GaSb (F-43m) with Cd on 3.12% of the Ga sites (5.5×10²⁰ cm⁻³), periodic array of neutral dopants, at the undoped r2SCAN+rVV10 lattice, no spin-orbit coupling | r2SCAN meta-GGA (remark: the same calculation in HSE06 missed its lab check) | calculated band gap change of the undoped host at the same hole concentration in a jellium background: 0.001 eV | optical band gap widening (undoped host, same hole concentration, jellium background): 0.487 eV | hole effective mass from the plasma frequency (undoped host in jellium, same p): 0.321 m_0 | unscreened plasmon energy of the undoped host at matched hole density in a homogeneous neutralizing background: 1.54 eV
Cu2O (Pn-3m), Cl on O's site, net spin 1 μB at charge 0 and 0 μB at charge -1, in a metastable form at charge -1 | r2SCAN meta-GGA (remark: it has rearranged away from the named sites; one charge is never the lowest (negative U); such values missed their lab check) | emission linewidth at 0 K for hole capture by the -1 charge state: 0.14 eV
amorphous Ga-Zn-O with Ga:Zn = 1:1, Zn atom (neighbours O at 1.90, 2.05 and 2.09 Å; nearest metal Zn at 2.65 Å; 1.9 Å from the defect) at an O vacancy holding one H (charge 0; as H on metal; the missing O was bonded to 1 Ga and 3 Zn; nearest metals Zn at 1.8 Å, Ga at 1.9 Å, Zn at 1.9 Å, Zn at 2.0 Å and Zn at 3.7 Å) | r2SCAN meta-GGA (remark: not checked against measurements; a learned potential made the glass; it may ionize in a larger cell; the isotropic part lacks core polarization; this form is never the stable one in HSE06) | ⁶⁷Zn isotropic hyperfine parameter A_iso: 378 MHz | smallest-magnitude ⁶⁷Zn A-tensor principal component: 366 MHz | intermediate-magnitude principal value of the ⁶⁷Zn hyperfine tensor: 368 MHz | principal ⁶⁷Zn HFCC (largest in magnitude): 399 MHz
reaction SiH3CH3* → CH3* + SiH3* on Si-terminated IrSi(011) (axes b < a < c) precovered with 2.5 CH2CHCH2 per nm², supercell area of 1.57 nm² | r²SCAN+rVV10//rev-vdW-DF2 (remark: not checked against measurements; the layer rearranges into a higher form than its reference, and a lower one may exist) | reaction energy relative to isolated adsorbed species, without coadsorbate interactions: -1.63 eV
monoclinic ZrO2, Zr-site Ta, charge 0, spin 1/2, about C1 symmetry, nucleus: O with 3 Zr at 2.17 to 2.25 Å and 1 Ta at 2.23 Å, 2.23 Å from the atom with the most spin | PBEsol on HSE06 geometries | isotropic ¹⁷O HFCC: 2.33 MHz | anisotropic part b of the ¹⁷O hyperfine interaction (A∥ = a_iso + 2b): -1.49 MHz | nuclear quadrupole coupling constant of ¹⁷O: -1.45 MHz | N↑ − N↓ in the atom's Voronoi cell: 0.025 electrons
amorphous In-Ga-O with In:Ga = 1:5, Ga atom (bonded to 4 O; to 5 O without the defect; 3.43 Å from the defect) at an O vacancy (charge +2; the missing O was bonded to 1 In and 2 Ga; nearest metals Ga at 2.4 Å, Ga at 2.6 Å, In at 2.6 Å, In at 3.0 Å and Ga at 3.1 Å) | LAK on r²SCAN geometries (remark: such values missed their lab check; a learned potential made the glass; includes a lasting rearrangement of the glass) | ⁷¹Ga quadrupole coupling constant (C_Q): -9.2 MHz
reactant complex of the gas-phase abstraction Rh(Me-amd)(CO)2 + NH2 → Rh(CH3NC(CH3)NCH2)(CO)2 + NH3, doublet; Me-amd: N,N'-dimethylacetamidinate | PW6B95-D3(BJ)//ωB97X-D3(BJ) (remark: not checked against measurements) | ΔH(298 K) relative to separated reactants: -29.0 kJ/mol
the reaction HfCp2NCl* → HfCp2N* + Cl* on Hf/N-terminated HfN(100) | RPBE//rev-vdW-DF2 (remark: this method puts whole depositions too far uphill; an adsorbate's ring lies on the surface, and has nearly left its metal) | reaction energy relative to isolated adsorbed species, without coadsorbate interactions: 0.48 eV
MgO (Fm-3m), Mg-site Pd, charge +2, defect conc. 1E20 cm-3, w/o free-carrier scattering | PBEsol (partly with r²SCAN force constants) + T-matrix and Boltzmann transport (remark: the same calculation in r2SCAN missed its lab check on dopants that give free carriers; the defect's scattering is probably a little low) | loss of lattice thermal conductivity (LTC) at room temperature: 27 % | added lattice thermal resistivity Δ(1/κL) at room temperature: 6.8 m K/kW
GaN(0001), with three Cl for every four top Ga atoms, ligand transfer Cl* + Hacac → acac* + HCl, which hands acac to a top Ga atom (originally bonded to 3 N and 2 Cl), 1.05 nm² cell | r²SCAN+rVV10 (remark: not checked against measurements; the polar slab has an unscreened field) | adsorption energy of the unreacted molecule (negative = exothermic): -0.45 eV
one added water molecule (whole or as two hydroxyls) in amorphous In-Ga-Zn oxide (In:Ga:Zn = 1:2:1), Fermi level at the conduction band minimum, against water vapour | HSE06 (relaxed in HSE06) (remark: a learned potential made the glass; not checked against measurements, and a related check on crystals missed; without dispersion) | standard deviation of the hydroxyl-pair formation energy over sites neighbouring voids, charge 0: 0.33 eV | site-to-site standard deviation of the formation energy at void-adjacent sites for the undissociated molecule, q = 0: 0.23 eV
[Mn(C2H7NO)2(H2O)2]2+ cation in aqueous media, distorted octahedral, sextet, ligand bound by 2 alcohol OH and 2 amine N, protonated at coordinated alcohol O ×2; ligand, in any protonation state: ethanolamine | ωB97M-V/SMD//B3LYP-D4 with no outer waters | IAO net charge q(Mn): 1.43 e | mean intrinsic atomic orbital charge per ethanolamine ligand: 0.20 e | IAO group charge averaged over the water ligands: 0.08 e | q_IAO(most positive H): 0.435 e | spin population at the Mn center: 4.80
amorphous In-Ga-Zn-O (In:Ga:Zn = 1:3:6), O atom (bonded to 4 Zn; 3.50 Å from the defect) at interstitial H (charge +1; as a hydroxyl; nearest metals Ga at 2.4 Å, Ga at 2.5 Å, Zn at 2.8 Å, In at 3.4 Å and Zn at 3.5 Å) | LAK on r²SCAN geometries (remark: such values missed their lab check; a learned potential made the glass) | electric quadrupole coupling constant C_Q of the O-17 nucleus: 1.21 MHz
lithium and hafnium co-doped zinc blende AlN, 4.17 at.% Li and 8.33 at.% Hf on the cation sublattice, stress-free, Al42Hf4Li2N48 SQS supercell, one configuration | DFT-LDA (remark: not checked against measurements) | a-axis lattice constant: 4.396 Å
diamond cubic Si (Fd-3m), interstitial Ni complexed with Zn at a substitutional site, charge 0, spin 1, about C3v symmetry, nucleus: Si with 4 Si at 2.36 Å, 5.99 Å from the atom with the most spin, mean of 6 alike | DD-PBE0 on HSE06 geometries (remark: the ground state is unsure) | N↑ − N↓ in the atom's Voronoi cell: 0.023 electrons
CHOH* → COH* + H* on Al/Cu-terminated η2-CuAl(001) (axes b < c < a) | harmonic transition-state theory on optB88-vdW//rev-vdW-DF2 (remark: the same calculation in rev-vdW-DF2 missed its lab check on barriers) | log10(kf/s⁻¹) at 200 °C: -1.8 | log10(kf/s⁻¹) at 300 °C: 0.9 | log10(kf/s⁻¹) at 400 °C: 2.8 | log10 of the backward rate constant in site⁻¹ s⁻¹ at 300 °C and unit coverages: 7.7